formula & symmetry & system & theory & result \\
\hline
Ga$_{2}$Al$_{4}$N$_{3}$P$_{3}$ & No. 8 & +1% biaxial strain in the (100) plane & r2SCAN & energy difference ΔE with respect to the unstrained lattice 2.347 meV/atom; direction-averaged in-plane stress σ$_{ip}$ (positive for tension) 2.536 GPa \\
SnGe4Si7 & P3m1 & -1.5% biaxial strain in the (0001) plane & PBEsol & energy difference ΔE with respect to the unstrained lattice 5.787 meV/atom; direction-averaged in-plane stress σ$_{ip}$ (positive for tension) -2.607 GPa \\
Ti$_{2}$Co & No. 139 & -1.2% uniaxial strain along [110] & PET-OMat-S (machine-learned potential) & energy difference ΔE with respect to the unstrained lattice 0.963 meV/atom; applied uniaxial stress (σ > 0 for tension) -1.789 GPa \\
RuCuAl$_{4}$ & No. 123 & +2.25% biaxial strain in the (001) plane, other dimensions held & MACE-MPA-0 (machine-learned potential) & energy difference ΔE with respect to the unstrained lattice 10.02 meV/atom; direction-averaged in-plane stress σ$_{ip}$ (positive for tension) 4.101 GPa \\